Relaxed structures from a DFT study of B on Ga's site in Ga3AlAs4 (P-43m)

They can include metastable forms and reference structures, such as a clean host or a free molecule. Learned potentials proposed many of the starting structures, and made any amorphous part.

A periodic cell (Al6As24BGa17), relaxed in r2SCAN with forces of up to 0.19 eV/Å left:
48
Lattice="-5.6712 -5.6712 5.6712 -5.6712 5.6712 5.6712 -5.6712 0 -11.3425" pbc="T T T"
Ga -8.44 0.065 -8.516
As -6.916 1.595 -7.257
As -9.893 -1.377 -7.111
Al -5.663 0.069 -5.733
Ga -8.441 2.852 -5.715
Al -11.346 -5.603 -5.608
Ga -8.569 -2.823 -5.629
Al -11.321 -0.057 -5.614
As -7.082 -1.377 -4.309
As -9.892 1.429 -4.285
As -10.1 -4.069 -4.084
As -12.576 -1.583 -4.086
Ga -8.567 -0.063 -2.854
B -11.342 -2.824 -2.825
Ga -14.108 -0.067 -2.821
Ga -2.832 0.006 -2.835
Ga -11.34 2.833 -2.837
Ga -5.695 2.836 -2.812
As -10.096 -1.573 -1.583
As -15.597 -1.375 -1.364
As -4.253 -1.429 -1.429
As -12.786 1.428 -1.388
As -7.127 1.371 -1.426
As -9.924 4.254 -1.41
Ga -8.567 -2.842 -0.068
Al -11.362 -0.059 -0.055
Al -5.673 -0.004 -0.003
Ga -8.503 2.82 0.003
As -9.935 -4.241 1.421
As -12.79 -1.375 1.444
As -7.11 -1.436 1.374
As -9.927 1.363 1.378
As -4.258 1.426 1.428
As -7.083 4.24 1.431
Ga -5.644 -2.833 2.809
Ga -8.505 -0.027 2.835
Ga -14.247 0.069 2.842
Ga -11.341 2.834 2.781
Ga -5.666 2.834 2.89
As -12.75 1.424 4.242
As -7.072 -4.239 4.252
As -9.902 -1.436 4.295
As -7.083 1.364 4.293
Ga -8.444 -2.839 5.736
Al -11.336 -0.003 5.677
Ga -8.507 2.819 5.669
As -9.881 1.371 7.101
As -7.086 4.254 7.082

A periodic cell (Al6As24BGa17, charge +2), relaxed in r2SCAN with forces of up to 0.20 eV/Å left:
48
Lattice="-5.6712 -5.6712 5.6712 -5.6712 5.6712 5.6712 -5.6712 0 -11.3425" pbc="T T T"
Ga -8.43 0.111 -8.567
As -6.957 1.58 -7.178
As -9.965 4.266 -6.998
Ga -8.558 -2.665 -5.674
Al -11.234 -0.043 -5.668
Al -5.672 0.071 -5.692
Ga -8.471 2.836 -5.668
As -10.455 -3.697 -4.301
As -12.294 -1.875 -4.287
As -7.067 -1.378 -4.265
As -9.892 1.41 -4.253
As -4.25 1.397 -4.241
Ga -2.857 -0.056 -2.874
Ga -11.343 2.846 -2.882
Ga -8.551 -0.063 -2.83
Ga -5.636 2.78 -2.783
B -11.348 -2.81 -2.593
Ga -14.411 0.238 -2.563
As -10.065 -1.54 -1.489
As -7.066 -4.216 -1.388
As -4.257 -1.441 -1.423
As -7.111 1.365 -1.42
As -9.971 4.222 -1.381
As -12.752 1.473 -1.345
Ga -8.573 -2.849 0
Al -11.339 -0.029 -0.003
Al -5.67 -0.015 -0.004
Al -0.127 0.077 0.014
Ga -8.485 2.773 0.021
As -12.725 -1.445 1.426
As -7.117 -1.421 1.377
As -1.429 -1.41 1.41
As -9.914 1.367 1.414
As -4.267 1.435 1.411
As -7.088 4.219 1.415
Ga -5.686 -2.797 2.805
Ga -11.318 2.822 2.789
Ga -8.491 -0.031 2.851
Ga -5.693 2.812 2.866
Ga -13.909 -0.282 3.142
As -7.118 -4.278 4.146
As -4.193 -1.326 4.135
As -9.884 -1.433 4.297
As -7.076 1.349 4.305
Ga -8.482 2.831 5.645
Ga -8.476 -2.932 5.652
Al -11.33 -0.04 5.693
As -9.919 1.43 7.06

A periodic cell (Al12As48BGa35), relaxed in r2SCAN:
96
Lattice="5.6712 11.3425 5.6712 5.6712 5.6712 -11.3425 -5.6712 11.3425 -5.6712" pbc="T T T"
As 1.245 18.593 -15.435
Ga 2.84 11.341 -14.171
Ga 0.002 14.183 -14.176
Ga 2.776 17.072 -14.168
As 1.422 15.592 -12.75
As 4.251 18.438 -12.759
As 4.212 24.064 -12.764
As 4.271 12.732 -12.736
Al 0.012 17.069 -11.397
Ga 2.782 19.848 -11.391
Al 5.657 5.729 -11.288
Ga 2.898 8.505 -11.286
Al 0.008 11.34 -11.335
Al 5.682 11.295 -11.294
Ga -2.826 14.187 -11.35
Ga 2.846 14.17 -11.333
Al 5.671 17.027 -11.34
Al 5.66 22.684 -11.342
As -1.4 15.63 -9.963
As 1.444 12.728 -9.911
As 4.259 15.608 -9.924
As 1.414 18.433 -9.925
As 4.233 21.26 -9.949
As 7.084 24.097 -9.92
As 4.423 9.774 -9.767
Ga 2.9 5.733 -8.515
Ga 0.004 8.517 -8.501
B 5.672 8.511 -8.505
Ga -2.85 11.345 -8.494
Ga 2.895 11.293 -8.497
Ga 8.441 11.287 -8.516
Ga -0.004 14.18 -8.506
Ga 5.672 14.183 -8.505
Ga 2.837 17.02 -8.503
Ga 8.505 17.016 -8.507
Ga 5.676 19.858 -8.499
Ga 2.839 22.682 -8.513
As 4.425 7.254 -7.249
As 6.921 9.766 -7.245
As 1.414 9.943 -7.08
As -1.457 12.774 -7.059
As 4.258 12.766 -7.081
As 1.409 15.607 -7.083
As 7.086 15.602 -7.085
As 4.255 18.439 -7.082
As 1.414 21.276 -7.087
As 7.12 21.264 -7.054
As 4.262 24.097 -7.09
Al 0.016 5.678 -5.684
Ga -2.843 8.516 -5.661
Ga 2.895 8.524 -5.73
Al 5.667 11.294 -5.724
Al -0.015 11.353 -5.662
Ga 2.834 14.187 -5.669
Ga 8.502 14.17 -5.675
Al -0.002 17.03 -5.662
Al 5.677 17.024 -5.67
Ga 2.832 19.858 -5.665
Ga -2.894 14.188 -5.612
As 1.449 7.106 -4.296
As 4.256 9.938 -4.257
As 7.085 12.726 -4.287
As 1.415 12.767 -4.254
As -1.419 15.606 -4.254
As 4.259 15.61 -4.255
As 9.924 15.594 -4.261
As 7.092 18.441 -4.25
As -1.453 9.956 -4.237
As 1.411 18.448 -4.236
As 4.251 21.276 -4.245
Ga 5.698 14.188 -2.856
Ga 0.005 2.846 -2.833
Ga 2.844 5.683 -2.848
Ga 0.008 8.514 -2.838
Ga 5.671 8.515 -2.839
Ga 2.842 11.358 -2.835
Ga -0.002 14.185 -2.835
Ga 2.837 17.023 -2.829
Ga -0.023 19.853 -2.805
As 1.424 4.266 -1.419
As 4.257 7.098 -1.416
As 1.419 9.94 -1.413
As 4.272 12.779 -1.42
As 1.414 15.604 -1.415
As 7.131 15.631 -1.435
As 4.255 18.444 -1.411
As 1.396 21.3 -1.374
Ga 2.839 8.516 0.002
Al 5.676 11.354 0.002
Ga 2.845 14.191 -0.002
As 1.413 7.094 1.412
As 4.26 9.934 1.419
As 1.421 12.773 1.417
As 7.092 12.774 1.416
As 4.267 15.61 1.412
As 4.256 12.763 4.25

A periodic cell (Al6As24BGa17), relaxed in HSE06:
48
Lattice="-5.6712 -5.6712 5.6712 -5.6712 5.6712 5.6712 -5.6712 0 -11.3425" pbc="T T T"
Ga -8.44 0.065 -8.516
As -6.916 1.595 -7.257
As -9.893 -1.377 -7.111
Al -5.663 0.069 -5.733
Ga -8.441 2.852 -5.715
Al -11.346 -5.603 -5.608
Ga -8.569 -2.823 -5.629
Al -11.321 -0.057 -5.614
As -7.082 -1.377 -4.309
As -9.892 1.429 -4.285
As -10.1 -4.069 -4.084
As -12.576 -1.583 -4.086
Ga -8.567 -0.063 -2.854
B -11.342 -2.824 -2.825
Ga -14.108 -0.067 -2.821
Ga -2.832 0.006 -2.835
Ga -11.34 2.833 -2.837
Ga -5.695 2.836 -2.812
As -10.096 -1.573 -1.583
As -15.597 -1.375 -1.364
As -4.253 -1.429 -1.429
As -12.786 1.428 -1.388
As -7.127 1.371 -1.426
As -9.924 4.254 -1.41
Ga -8.567 -2.842 -0.068
Al -11.362 -0.059 -0.055
Al -5.673 -0.004 -0.003
Ga -8.503 2.82 0.003
As -9.935 -4.241 1.421
As -12.79 -1.375 1.444
As -7.11 -1.436 1.374
As -9.927 1.363 1.378
As -4.258 1.426 1.428
As -7.083 4.24 1.431
Ga -5.644 -2.833 2.809
Ga -8.505 -0.027 2.835
Ga -14.247 0.069 2.842
Ga -11.341 2.834 2.781
Ga -5.666 2.834 2.89
As -12.75 1.424 4.242
As -7.072 -4.239 4.252
As -9.902 -1.436 4.295
As -7.083 1.364 4.293
Ga -8.444 -2.839 5.736
Al -11.336 -0.003 5.677
Ga -8.507 2.819 5.669
As -9.881 1.371 7.101
As -7.086 4.254 7.082

A periodic cell (Al6As24BGa17, charge +2), relaxed in HSE06 with forces of up to 0.18 eV/Å left:
48
Lattice="-5.6712 -5.6712 5.6712 -5.6712 5.6712 5.6712 -5.6712 0 -11.3425" pbc="T T T"
Ga -8.419 0.106 -8.562
As -6.954 1.585 -7.186
As -9.966 4.262 -6.983
Ga -8.562 -2.685 -5.668
Al -11.237 -0.051 -5.665
Al -5.688 0.078 -5.693
Ga -8.463 2.829 -5.664
As -10.465 -3.683 -4.301
As -12.275 -1.894 -4.293
As -7.078 -1.374 -4.266
As -9.896 1.41 -4.256
As -4.253 1.399 -4.25
Ga -2.854 -0.051 -2.879
Ga -11.345 2.836 -2.879
Ga -8.562 -0.064 -2.825
Ga -5.636 2.778 -2.777
B -11.347 -2.81 -2.591
Ga -14.425 0.24 -2.564
As -10.07 -1.546 -1.495
As -7.055 -4.213 -1.386
As -4.255 -1.44 -1.429
As -7.119 1.359 -1.421
As -9.986 4.227 -1.377
As -12.754 1.467 -1.344
Ga -8.572 -2.841 -0.007
Al -11.336 -0.033 -0.01
Al -5.665 -0.013 -0.007
Al -0.115 0.085 0.023
Ga -8.494 2.78 0.011
As -12.714 -1.45 1.426
As -7.115 -1.414 1.374
As -1.418 -1.412 1.409
As -9.918 1.367 1.409
As -4.264 1.426 1.418
As -7.089 4.209 1.417
Ga -5.686 -2.792 2.805
Ga -8.493 -0.023 2.848
Ga -11.319 2.829 2.784
Ga -5.683 2.815 2.867
Ga -13.915 -0.276 3.137
As -4.19 -1.33 4.141
As -7.118 -4.273 4.154
As -9.88 -1.435 4.296
As -7.066 1.353 4.306
Ga -8.477 2.838 5.643
Ga -8.475 -2.926 5.665
Al -11.332 -0.045 5.694
As -9.924 1.436 7.053

A periodic cell (Al6As24BGa17), relaxed in DD-RSH-CAM with forces of up to 0.11 eV/Å left:
48
Lattice="-5.6712 -5.6712 5.6712 -5.6712 5.6712 5.6712 -5.6712 0 -11.3425" pbc="T T T"
Ga -8.44 0.063 -8.516
As -6.912 1.59 -7.254
As -9.898 -1.372 -7.106
Al -5.664 0.07 -5.733
Ga -8.441 2.851 -5.715
Al -11.347 -5.602 -5.607
Ga -8.569 -2.824 -5.63
Al -11.322 -0.056 -5.613
As -7.078 -1.373 -4.314
As -9.896 1.425 -4.289
As -4.267 1.426 -4.254
As -10.104 -4.073 -4.087
As -12.572 -1.579 -4.09
Ga -8.567 -0.064 -2.854
B -11.342 -2.824 -2.826
Ga -14.108 -0.068 -2.822
Ga -2.833 0.005 -2.836
Ga -11.34 2.833 -2.837
Ga -5.695 2.837 -2.813
As -10.101 -1.569 -1.578
As -15.601 -1.37 -1.359
As -4.258 -1.425 -1.424
As -12.782 1.423 -1.384
As -7.122 1.366 -1.422
As -9.929 4.259 -1.405
Ga -8.567 -2.843 -0.068
Al -11.362 -0.057 -0.055
Al -5.673 -0.003 -0.002
Ga -8.503 2.819 0.002
As -12.786 -1.371 1.439
As -7.106 -1.432 1.369
As -9.931 1.359 1.374
As -4.262 1.422 1.424
As -7.079 4.244 1.426
Ga -5.644 -2.833 2.809
Ga -8.505 -0.028 2.835
Ga -14.247 0.068 2.842
Ga -11.341 2.834 2.781
Ga -5.665 2.834 2.889
As -12.746 1.42 4.245
As -7.068 -4.244 4.255
As -9.906 -1.431 4.3
As -7.078 1.36 4.297
Ga -8.444 -2.84 5.735
Al -11.336 -0.002 5.678
Ga -8.507 2.819 5.668
As -9.884 1.367 7.097
As -7.081 4.258 7.077

A periodic cell (Al6As24BGa17, charge +2), relaxed in DD-RSH-CAM with forces of up to 0.15 eV/Å left:
48
Lattice="-5.6712 -5.6712 5.6712 -5.6712 5.6712 5.6712 -5.6712 0 -11.3425" pbc="T T T"
Ga -8.42 0.108 -8.562
As -6.954 1.584 -7.183
As -9.969 4.266 -6.977
Ga -8.562 -2.696 -5.665
Al -11.237 -0.056 -5.66
Al -5.689 0.082 -5.695
Ga -8.465 2.829 -5.664
As -10.46 -3.691 -4.286
As -12.273 -1.892 -4.283
As -7.075 -1.371 -4.272
As -9.898 1.406 -4.258
As -4.256 1.398 -4.251
Ga -2.854 -0.053 -2.879
Ga -11.346 2.834 -2.88
Ga -8.561 -0.066 -2.825
Ga -5.638 2.782 -2.779
B -11.346 -2.811 -2.581
Ga -14.407 0.218 -2.58
As -10.07 -1.543 -1.492
As -7.054 -4.211 -1.386
As -4.259 -1.439 -1.426
As -7.117 1.357 -1.42
As -9.993 4.236 -1.381
As -12.751 1.459 -1.346
Ga -8.573 -2.84 -0.008
Al -11.336 -0.035 -0.01
Al -5.666 -0.012 -0.008
Ga -8.498 2.783 0.007
As -12.718 -1.441 1.423
As -7.112 -1.412 1.371
As -1.416 -1.408 1.408
As -9.92 1.363 1.404
As -4.269 1.426 1.415
As -7.086 4.21 1.414
Ga -5.682 -2.794 2.803
Ga -8.493 -0.024 2.849
Ga -11.32 2.829 2.78
Ga -5.683 2.816 2.872
Ga -13.936 -0.252 3.118
As -4.189 -1.331 4.143
As -7.115 -4.273 4.157
As -9.883 -1.431 4.3
As -7.062 1.346 4.313
Ga -8.476 2.838 5.643
Al -5.782 -5.583 5.7
Ga -8.473 -2.919 5.67
Al -11.334 -0.043 5.693
As -9.92 1.427 7.051
